Task: estimate the RPBE//r²SCAN+rVV10 result for the reaction CoCp(CO)2 → Co(C5H5)(CO)* + CO* (CoCp(CO)2 = dicarbonyl(cyclopentadienyl)cobalt) on bare copper(111) (0.88 nm² of surface per supercell) (remark: r2SCAN+rVV10 missed its lab check on barriers; a structure isn't fully relaxed).
Answer: activation barrier from the adsorbed state 0.34 eV and apparent barrier (transition state vs. separated reactants) 1.01 eV

Task: estimate the transition-state theory on optB88-vdW//r²SCAN+rVV10 result for the reaction C4H7O* + H2 → butanal + H* at a full inhibitor layer of butanal (bound by butanal → C4H7O* + ½ H2; 5.6 per nm²) on bare TiN(100) (1.78 nm² cell, gas at 10 Pa) (remark: r2SCAN+rVV10 missed its lab check on layers' densities and losses).
Answer: activation energy of the reaction from the adsorbed state, from the local Arrhenius slope at 250 °C 0.74 eV, log10(k/s⁻¹) from the adsorbed state at 250 °C 5.4, log kb (base 10, backward reaction, s⁻¹) at 250 °C 11.9, Arrhenius activation energy for product desorption into the gas phase at 250 °C 1.12 eV, common logarithm of k_des in s⁻¹ for the volatile product at 250 °C 8.2 and log10 of the probability of reaction per gas-surface collision at 250 °C -13.6

Q: What does transition-state theory on HSE06-D3(BJ)//r²SCAN+rVV10 give for Co(CO)3(NO) adsorbed on a full inhibitor layer of (dimethylamino)trimethylsilane (bound by SiMe3(NMe2) + H* → SiC3H9* + C2H7N; 2.8 per nm²) on amorphous SiO2 with 4.1 OH per 100 Å² of surface (1.45 nm² of surface per supercell) (remark: not checked against measurements; its electronic state is in doubt; one patch of a glass that a learned potential made; the slab has a lower form; with estimated vibrations)?
A: The log10 of the first-order rate constant for molecular desorption in s⁻¹ at 150 °C is 12.4.

Q: What does transition-state theory on ωB97M-V//r²SCAN+rVV10 give for MoO2Cl2 adsorbed on a full inhibitor layer of octylphosphonic acid (bound by OctPO3H2 + NH2* → PC8H18O3* + NH3; 4.3 per nm²), less one molecule per cell, on amorphous Si3N4 with 4.3 NH2 and 4.3 NH per nm² (1.16 nm² cell, gas at 10 Pa) (remark: not checked against measurements; one patch of a glass that a learned potential made; the reference layer relaxed to a lower form; the slab has a lower form; with estimated vibrations)?
A: The log10(θ) at adsorption-desorption equilibrium for the intact molecule, 400 °C, reactions ignored is -8.9.

Q: What does transition-state theory on r²SCAN+rVV10 give for the reaction O-H* + Mo(NtBu)2(NMe2)2 → O-Mo(NtBu)(NHtBu)(NMe2)2* (Mo(NtBu)2(NMe2)2 = bis(tert-butylimido)bis(dimethylamido)molybdenum) on amorphous HfO2 with 6.7 OH per 100 Å² of surface (cell footprint 2.39 nm², gas pressure set to 10 Pa) (remark: this method missed its lab check on sticking probabilities; one patch of a glass that a learned potential made; with estimated vibrations)?
A: The log10 of the first-order pre-exponential factor for reaction of the adsorbed species in s⁻¹ at 250 °C is 12.9 and the log10(k/s⁻¹) from the adsorbed state at 250 °C is 10.5.

Q: What does rev-vdW-DF2//r²SCAN+rVV10 give for tricarbonyl(cycloheptatriene)molybdenum adsorbed on a full inhibitor layer of acetic acid (bound by AcOH → C2H3O* + O* + ½ H2; 3.9 per nm²), less one molecule per cell, on bare molybdenum(110) (1.54 nm² of surface per supercell) (remark: not checked against measurements)?
A: The adsorption energy for molecular (undissociated) adsorption, negative if favorable is -1.49 eV.

Q: What does transition-state theory on r²SCAN+rVV10 give for the reaction O-H* + MoO2Cl2 → O-MoO2Cl* + HCl at a full inhibitor layer of acetylacetone (enol) (bound by Hacac + OH* → C5H7O2* + H2O; 3.6 per nm²), less one molecule per cell, on amorphous Al2O3 with 7.2 OH per nm² (1.11 nm² cell, gas at 10 Pa) (remark: not checked against measurements; from a constrained structure, not a true saddle; one patch of a glass that a learned potential made; the slab has a lower form; the top may be a constrained point on the way into the layer; with estimated vibrations)?
A: The log10 of the net rate per site in s⁻¹ at 250 °C, ignoring competing reactions is -0.1, the log10 of the net rate per site in s⁻¹ at 400 °C, ignoring competing reactions is -0.3 and the log10 of the net rate per site in s⁻¹ at 550 °C, ignoring competing reactions is -0.5.

Q: What does transition-state theory on optB88-vdW//r²SCAN+rVV10 give for the reaction Ru(tmm)(CO)3 → Ru(tmm)(CO)2* + CO (Ru(tmm)(CO)3 = tricarbonyl(trimethylenemethane)ruthenium) at a full inhibitor layer of butylphosphonic acid (bound by BuPO3H2 + OH* → PC4H10O3* + H2O; 3.4 per nm²), less one molecule per cell, on amorphous MoO3 with 4.1 OH/nm² (model of the native oxide on Mo) (cell footprint 1.46 nm², gas pressure set to 10 Pa) (remark: not checked against measurements; a structure isn't fully relaxed; from a constrained structure, not a true saddle; one patch of a glass that a learned potential made; the reference layer relaxed to a lower form; with estimated vibrations)?
A: The log10(k/s⁻¹) from the adsorbed state at 250 °C is -7.4.

Task: estimate the optB88-vdW//r²SCAN+rVV10 result for the reaction C4H11OSi* + H2 → SiMe3(OMe) + H* at a full inhibitor layer of methoxytrimethylsilane (bound by SiMe3(OMe) → SiC4H11O* + ½ H2; 2.5 per nm²) on bare ruthenium(0001) (1.57 nm² of surface per supercell) (remark: r2SCAN+rVV10 missed its lab check on layers' densities and losses; some of the layer's molecules broke further as it was packed).
Answer: adsorbed-product state energy with respect to the isolated reactants -0.68 eV, ΔE, separated reactants → separated products 0.21 eV and reaction energy for desorption of the gaseous product 0.89 eV

Q: What does transition-state theory on optB88-vdW//r²SCAN+rVV10 give for the reaction [C6H5O3P]H* + HfCl4 → [C6H5O3P]HfCl3* + HCl at a full inhibitor layer of phenylphosphonic acid (bound by PhPO3H2 → PC6H6O3* + ½ H2; 2.0 per nm²) on bare tungsten(110) (cell footprint 1.48 nm², gas pressure set to 10 Pa) (remark: not checked against measurements; with estimated vibrations)?
A: The activation energy of the reaction from the adsorbed state, from the local Arrhenius slope at 250 °C is 0.65 eV, the log10(k/s⁻¹) from the adsorbed state at 250 °C is 6.9, the log kb (base 10, backward reaction, s⁻¹) at 250 °C is 11.8, the Arrhenius activation energy for product desorption into the gas phase at 250 °C is 0.38 eV, the common logarithm of k_des in s⁻¹ for the volatile product at 250 °C is 12.6 and the log10 of the probability of reaction per gas-surface collision at 250 °C is -0.1.

Task: estimate the transition-state theory on r²SCAN+rVV10 (no better than guessing on published processes) result for the initial uptake of Mo(CO)6 with no inhibitor on bare TiN(100) against amorphous SiO2 terminated by 4.1 OH per nm² (precursor partial pressure 10 Pa) (remark: this method missed its lab check on sticking probabilities; first steps on ideal surfaces, not a film's selectivity; one patch of a glass that a learned potential made; the slab has a lower form; this approach missed its lab check on selectivity; uptake on TiN(100) may be too high).
Answer: decimal log of the ratio of uptake rates on TiN(100) and on SiO2 at 150 °C 9.9, decimal log of the ratio of uptake rates on TiN(100) and on SiO2 at 250 °C 8.8 and decimal log of the ratio of uptake rates on TiN(100) and on SiO2 at 350 °C 7.8

Task: estimate the transition-state theory on optB88-vdW//r²SCAN+rVV10 result for the reaction Mo(NtBu)2(NMe2)* + H2 → MoH(NtBu)(NHtBu)(NMe2)* on hydroxylated monoclinic ZrO2(-111), with 4.5 bridging OH per nm², carrying the product of O-H* + Mo(NtBu)2(NMe2)2 → O-Mo(NtBu)2(NMe2)* + HNMe2 (cell footprint 1.33 nm², gas pressure set to 10 Pa) (remark: not checked against measurements; with estimated vibrations).
Answer: log10(k/s⁻¹) from the adsorbed state at 250 °C -6.6

Q: What does r²SCAN+rVV10 give for the reaction O-H* + HfCl4 → O-HfCl3* + HCl at a full inhibitor layer of (dimethylamino)trimethylsilane (bound by SiMe3(NMe2) + H* → SiC3H9* + C2H7N; 2.3 per nm²), less one molecule per cell, on hydroxylated rutile SnO2(110), with 4.7 terminal OH and 4.7 bridging OH per nm² (1.29 nm² of surface per supercell) (remark: an unconfirmed saddle; sensitive to the slab's thickness)?
A: The reacting H–Cl bond distance at the saddle point is 1.71 Å, the reacting Hf–O bond distance at the saddle point is 2.02 Å, the reacting O–H bond distance at the saddle point is 1.07 Å and the reacting Hf–Cl bond distance at the saddle point is 3.26 Å.

Task: estimate the r²SCAN+rVV10 result for H2 adsorbed on a full inhibitor layer of bis(dimethylamino)dimethylsilane (bound by SiMe2(NMe2)2 → SiC4H12N* + C2H6N*; 1.3 per nm²) on bare C54-TiSi2(001) (1.57 nm² cell) (remark: the slab has a lower form).
Answer: adsorption-induced change in cell dipole moment, positive with the positive end outward -0.01 e Å, work function change upon adsorption 0.00 eV and zero-point energy correction to the adsorption energy 0.13 eV

Task: estimate the transition-state theory on rev-vdW-DF2//r²SCAN+rVV10 result for the reaction Ru(dmpd)* + H2 → RuH* + Hdmpd on amorphous Ta2O5 with 4.7 OH per nm², carrying the product of O-H* + Ru(dmpd)2 → O-Ru(dmpd)* + Hdmpd (1.27 nm² cell, gas at 10 Pa) (remark: not checked against measurements; one patch of a glass that a learned potential made; the precursor's own reaction is doubtful; the reference surface relaxed to a lower form; the slab has a lower form).
Answer: Arrhenius activation energy for product desorption into the gas phase at 250 °C 3.02 eV and common logarithm of k_des in s⁻¹ for the volatile product at 250 °C -8.9

Task: estimate the r²SCAN+rVV10 result for H2 adsorbed on amorphous TiO2 with an OH density of 4.1 nm⁻² and an adsorbed O-Ru(dmpd)* left by O-H* + Ru(dmpd)2 with loss of Hdmpd (1.46 nm² of surface per supercell) (remark: not checked against measurements; one patch of a glass that a learned potential made; the precursor's own reaction is doubtful).
Answer: adsorption energy for molecular (undissociated) adsorption, negative if favorable -0.48 eV

Task: estimate the transition-state theory on optB88-vdW//r²SCAN+rVV10 result for the reaction Ru(tmm)(CO)3 → C7H5O3Ru* + H* (by C-H scission; Ru(tmm)(CO)3 = tricarbonyl(trimethylenemethane)ruthenium) at a full inhibitor layer of butylphosphonic acid (bound by BuPO3H2 → PC4H10O3* + ½ H2; 4.8 per nm²) on bare platinum(111) (cell footprint 1.67 nm², gas pressure set to 10 Pa) (remark: not checked against measurements; from a constrained structure, not a true saddle; with estimated vibrations).
Answer: log10(k/s⁻¹) from the adsorbed state at 250 °C -43.5

Task: estimate the RPBE//r²SCAN+rVV10 result for the reaction Mo(NMe2)4 → C8H23MoN4* + H* (by C-H scission; Mo(NMe2)4 = tetrakis(dimethylamido)molybdenum) on disordered RuO2 layer on Ru(0001), with 3.8 OH per nm² (a model of ruthenium's native oxide) (1.57 nm² of surface per supercell) (remark: r2SCAN+rVV10 missed its lab check on barriers; its electronic state is in doubt; one patch of a glass that a learned potential made).
Answer: apparent barrier (transition state vs. separated reactants) 0.59 eV